Q: What does r²SCAN+U give for Co2LaF7 in Pnma, No. 62?
A: The average volume per atom is 13.1 Å³/atom.

Task: estimate the r²SCAN+D4 result for Hf2SBr2 in P63/mmc, No. 194.
Answer: average volume per atom 21.5 Å³/atom

Task: estimate the r2SCAN result for V2BeP in P21/m.
Answer: average volume per atom 11.3 Å³/atom

Task: estimate the r2SCAN result for Zn2PtPd in I4/mmm, No. 139.
Answer: average volume per atom 14.0 Å³/atom

Q: What does r²SCAN+U give for MoMn2MgO6 in R3, No. 146?
A: The average volume per atom is 11.1 Å³/atom.

Task: estimate the r2SCAN result for Pt3Ni2 in P-3m1, No. 164.
Answer: average volume per atom 13.9 Å³/atom

Task: estimate the r2SCAN result for La3Ca2Ge5 in P21/c, No. 14.
Answer: average volume per atom 26.4 Å³/atom

Q: What does optB86b-vdW give for RuAu2S8 in P-1, No. 2?
A: The average volume per atom is 18.5 Å³/atom.

Task: estimate the r2SCAN result for Pd9Pb in Cmmm.
Answer: average volume per atom 15.7 Å³/atom

Q: What does r2SCAN give for InMg2C in Cm, No. 8?
A: The average volume per atom is 19.3 Å³/atom.

Q: What does r2SCAN give for K2VO9Se2 in Cc, No. 9?
A: The average volume per atom is 14.0 Å³/atom.

Q: What does r2SCAN give for Sc2MgON2 in P21/m, No. 11?
A: The average volume per atom is 10.9 Å³/atom.

Q: What does r²SCAN+rVV10 give for VIr2O7 in P21/c, No. 14?
A: The average volume per atom is 10.4 Å³/atom.

Task: estimate the r²SCAN+U result for MoGaZnO4 in R3m, No. 160.
Answer: average volume per atom 11.4 Å³/atom

Task: estimate the r²SCAN+rVV10 result for Pt3CTe in Pm, No. 6.
Answer: average volume per atom 17.9 Å³/atom

Q: What does r²SCAN+rVV10 give for VAlSeS3 in C2/m, No. 12?
A: The average volume per atom is 21.5 Å³/atom.